Calculated properties

| Compound | Case | Theory | Remark | Result |
|---|---|---|---|---|
| deprotonation of aqueous [Ti(NH₃)(H₂O)₅]³⁺ to give [Ti(NH₃)(OH)(H₂O)₄]²⁺ and H⁺ | - | r2SCAN-D4/SMD//B3LYP-D4 with 12 explicit outer waters | the same calculation in ωB97M-V/SMD missed its lab check; the method's mean absolute error on like measurements is 2.6 log units | acid dissociation exponent at 25 °C -2.1 |
| the aqueous equilibrium [Y(C2O4)(H2O)7]⁺ ⇌ [Y(C2O4)(OH)(H2O)5] + H2O + H⁺ | ligand, in any protonation state: oxalate | r2SCAN-D4/SMD//B3LYP-D4 with 12 explicit outer waters | the same calculation in ωB97M-V/SMD missed its lab check; the method's mean absolute error on like measurements is 2.6 log units | acid dissociation exponent at 25 °C 4.6 |
| reaction [Sn(H₃SiO₄)(OH)₃(H₂O)₂](aq) ⇌ [Sn(H₃SiO₄)(OH)₄(H₂O)]⁻(aq) + H⁺(aq) | ligand, in any protonation state: silicate | PBE0-D3(BJ)/SMD//B3LYP-D4 with no outer waters and a literature proton hydration energy | the same calculation in ωB97M-V/SMD missed its lab check; the method's mean absolute error on like measurements is 4.1 log units | acid dissociation exponent at 25 °C 5.1 |
| equilibrium [As(HPO₄)(OH)₄]⁻ ⇌ [AsO₂(HPO₄)(OH)]²⁻ + H₂O + H⁺ in aqueous solution | ligand, in any protonation state: phosphate | ωB97M-V/SMD//B3LYP-D4 with no outer waters and a literature proton hydration energy | this method missed its lab check; the method's mean absolute error on like measurements is 4.1 log units | acid dissociation exponent at 25 °C 2.2; ΔG° of reaction at 25 °C 12.3 kJ mol⁻¹ |
| aqueous-phase conversion of [Fe(C₆H₅O₇)(H₂O)₃]⁻ to [Fe(C₆H₅O₇)(OH)(H₂O)₂]²⁻ with release of H⁺ | ligand, in any protonation state: citrate | ωB97M-V/SMD//B3LYP-D4 with 12 explicit outer waters | this method missed its lab check; the method's mean absolute error on like measurements is 1.6 log units | acid dissociation exponent at 25 °C 10.2; ΔG° of reaction at 25 °C 58.0 kJ mol⁻¹ |
| reaction [Au(C₂H₄NO₂)(H₂O)](aq) ⇌ [Au(C₂H₄NO₂)(OH)]⁻(aq) + H⁺(aq) | ligand, in any protonation state: glycinate | DLPNO-CCSD(T)/CBS//B3LYP-D4 plus ωB97M-V/SMD solvation with no outer waters and a literature proton hydration energy | the same calculation in ωB97M-V/SMD missed its lab check; the method's mean absolute error on like measurements is 4.4 log units | acid dissociation exponent at 25 °C 5.9 |
| reaction [TiF(H₂O)₅]²⁺ ⇌ [TiF(OH)(H₂O)₄]⁺ + H⁺ in aqueous solution | - | LC-ωPBE-D3(BJ)/SMD//B3LYP-D4 with no outer waters and a literature proton hydration energy | the same calculation in ωB97M-V/SMD missed its lab check; the method's mean absolute error on like measurements is 4.1 log units | acid dissociation exponent at 25 °C 3.5 |
| H⁺ release from [Bi(H₃SiO₄)(H₂O)₇]²⁺ yielding [Bi(H₃SiO₄)(OH)(H₂O)₅]⁺ + H₂O in water | ligand, in any protonation state: silicate | r2SCAN-D4/SMD//B3LYP-D4 with no outer waters and a literature proton hydration energy | the same calculation in ωB97M-V/SMD missed its lab check; the method's mean absolute error on like measurements is 4.0 log units | acid dissociation exponent at 25 °C 1.6 |
| the aqueous equilibrium [Pt(C3H4N2)(H2O)3]²⁺ ⇌ [Pt(C3H4N2)(OH)(H2O)2]⁺ + H⁺ | ligand, in any protonation state: imidazole | PBE0-D3(BJ)/SMD//B3LYP-D4 with 12 explicit outer waters | the same calculation in ωB97M-V/SMD missed its lab check; the method's mean absolute error on like measurements is 2.2 log units | acid dissociation exponent at 25 °C -0.4 |
| aqueous deprotonation reaction [Au(C₃H₄N₂)(H₂O)]⁺ → [Au(C₃H₄N₂)(OH)] + H⁺ | ligand, in any protonation state: pyrazole | ωB97M-V/SMD//B3LYP-D4 with 12 explicit outer waters | this method missed its lab check; the method's mean absolute error on like measurements is 1.6 log units | acid dissociation exponent at 25 °C 6.2; ΔG° of reaction at 25 °C 35.1 kJ mol⁻¹ |
| deprotonation of aqueous [Ce(HSO₄)(H₂O)₇]³⁺ to give [Ce(SO₄)(H₂O)₇]²⁺ and H⁺ | ligand, in any protonation state: sulfate | ωB97M-V/SMD//B3LYP-D4 with 12 explicit outer waters | this method missed its lab check; the method's mean absolute error on like measurements is 1.6 log units | acid dissociation exponent at 25 °C -7.2; ΔG° of reaction at 25 °C -41.0 kJ mol⁻¹ |
| aqueous-phase conversion of [Ru(C₃H₂O₄)₂(H₂O)₂]⁻ to [Ru(C₃H₂O₄)₂(OH)(H₂O)]²⁻ with release of H⁺ | ligand, in any protonation state: malonate | PBE0-D3(BJ)/SMD//B3LYP-D4 with 12 explicit outer waters | the same calculation in ωB97M-V/SMD missed its lab check; the method's mean absolute error on like measurements is 2.2 log units | acid dissociation exponent at 25 °C 7.3 |